| formula | space group | theory | result |
|---|---|---|---|
| Sr6Bi2Al12O27 | R3 | HSE06 | calculated band gap 4.76 eV |
| Au3AlBi2 | Pm, No. 6 | r2SCAN | per-atom electron population of the occupied Bi(6p) states 3.2; DOS-weighted average of E − EF over occupied Bi 6p states -3.27 eV |
| GdNi2O4 | C2/c, No. 15 | r2SCAN+U shifted to the HSE06 gap | calculated absorption threshold measured from the band-gap energy 0.04 eV; optical absorption edge at 10 μm⁻¹ (direct transitions only) 2.72 eV; optical absorption coefficient for vertical transitions at a wavelength of 589 nm 0.00 per μm; limiting efficiency of a 0.5-micrometre-thick solar cell based on the direct absorption spectrum 14.7 % |
| C10H10AuClN2S2 | C2/c, No. 15 | r2SCAN+rVV10 | atomic volume 11.8 Å^3/atom |